compound; space group; case; functional; remark; result
WTiSi₄; F222, #22; -0.8% (001) biaxial strain; PET-OMAD-S (machine-learned potential); -; "ΔE vs. the undeformed cell 1.693 meV/atom; average in-plane stress (tensile positive) -2.643 GPa"
Ba2SnTiO6; Amm2; +1% biaxial strain in the (001) plane, other dimensions held; rigid-ion Morse (force field); doubtful; "ΔE vs. the undeformed cell 3.153 meV/atom; average in-plane stress (tensile positive) 3.653 GPa"
ZnMgO₂; P3m1, #156; [112̄0] axis strained by +3%, remaining dimensions unchanged; rigid-ion Morse (force field); -; "ΔE vs. the undeformed cell 6.113 meV/atom; uniaxial stress σ (positive in tension) 5.399 GPa"
MoWTe₄; -; ultrathin sheet, strained -2.4% along both in-plane axes; Stillinger-Weber (force field); -; "ΔE vs. the undeformed cell 14.48 meV/atom; mean normal membrane stress (tension positive) -2.760 N/m"
BiSbTe3; P2/m; +3% uniaxial strain along [010]; vdW-DF-cx; doubtful; ΔE vs. the undeformed cell 4.082 meV/atom
KCdSb; P4/nmm; +2% biaxial strain in the (001) plane; PBEsol; doubtful; ΔE vs. the undeformed cell 3.567 meV/atom
AgNi₃Li₃O₈; R3̄m, #166; +2% (0001) biaxial strain; SevenNet-l3i5 (machine-learned potential); -; "ΔE vs. the undeformed cell 4.548 meV/atom; average in-plane stress (tensile positive) 3.597 GPa"
AlInSc₂N₄; P2/m, #10; +1.5% uniaxial deformation along [001]; PBE; -; "ΔE vs. the undeformed cell 2.493 meV/atom; uniaxial stress σ (positive in tension) 4.831 GPa"
SnSi₄; Cm, #8; -1% (010) biaxial strain; WC; -; "ΔE vs. the undeformed cell 2.463 meV/atom; average in-plane stress (tensile positive) -1.752 GPa"
TaScO₂; Pnnm, #58; -0.5% (100) biaxial strain; MACE-MPA-0 (machine-learned potential); doubtful: it relaxed to a cell whose proportions differ from the given one's by over 8%; "ΔE vs. the undeformed cell 0.648 meV/atom; average in-plane stress (tensile positive) -1.803 GPa"
GaInAsSb; Cm, #8; +3% (010) biaxial strain; PBEsol; -; "ΔE vs. the undeformed cell 17.09 meV/atom; average in-plane stress (tensile positive) 3.050 GPa"
HFeO₂; Pmn2₁, #31; +1.6% (001) biaxial strain; SevenNet-l3i5 (machine-learned potential); -; "ΔE vs. the undeformed cell 3.609 meV/atom; average in-plane stress (tensile positive) 4.107 GPa"
InAg; R3̄m, #166; +3% biaxial (0001) strain at constant perpendicular cell length; PBEsol; doubtful; ΔE vs. the undeformed cell 15.49 meV/atom
Ti₃ZrO₈; C222, #21; +2.4% (010) biaxial strain; r2SCAN; -; "ΔE vs. the undeformed cell 12.27 meV/atom; average in-plane stress (tensile positive) 6.782 GPa"
Ta3V8W; R3m; +2.4% biaxial strain in the (0001) plane; PET-OMat-S (machine-learned potential); -; "ΔE vs. the undeformed cell 12.73 meV/atom; average in-plane stress (tensile positive) 5.569 GPa"
Pd₃Rb₂Se₄; Fddd, #70; +1.5% (001) biaxial strain; PBEsol; -; "ΔE vs. the undeformed cell 2.159 meV/atom; average in-plane stress (tensile positive) 0.894 GPa"
AlGa₃PAs₃; Amm2, #38; +0.8% uniaxial deformation along [010]; GFN1-xTB (tight binding); -; "ΔE vs. the undeformed cell 0.360 meV/atom; uniaxial stress σ (positive in tension) 0.567 GPa"
NiPtFeMn; Pmmm, #47; +2% biaxial (100) strain at constant perpendicular cell length; MACE-MPA-0 (machine-learned potential); not the ground state; "ΔE vs. the undeformed cell 12.61 meV/atom; average in-plane stress (tensile positive) 7.291 GPa"
Al₄Cu₁₁Ag; P4̄m2, #115; +1% (001) biaxial strain; PBE; doubtful; ΔE vs. the undeformed cell 1.208 meV/atom
FeCu₅Se₆; P3m1, #156; +1.5% (0001) biaxial strain; PET-OMat-S (machine-learned potential); -; "ΔE vs. the undeformed cell 2.881 meV/atom; average in-plane stress (tensile positive) 1.539 GPa"
rhombohedral bismuth; R3̄m, #166; +4.5% shear, axes [0001] and [112̄0]; PET-OMat-S (machine-learned potential); -; "ΔE vs. the undeformed cell 1.746 meV/atom; tangential stress 0.275 GPa"
AlCuPt₂; P4/mmm, #123; +1% (100) biaxial strain; PET-MAD-S 1.6 (machine-learned potential); -; "ΔE vs. the undeformed cell 2.295 meV/atom; average in-plane stress (tensile positive) 2.600 GPa"
La2TaNbO8; P2; -1% uniaxial strain along [001]; MACE-MPA-0+D3(BJ) (machine-learned potential); -; "ΔE vs. the undeformed cell 0.721 meV/atom; uniaxial stress σ (positive in tension) -1.630 GPa"
InScGa₂O₆; R3, #146; -3% biaxial (0001) strain at constant perpendicular cell length; r2SCAN; -; "ΔE vs. the undeformed cell 34.07 meV/atom; average in-plane stress (tensile positive) -17.84 GPa"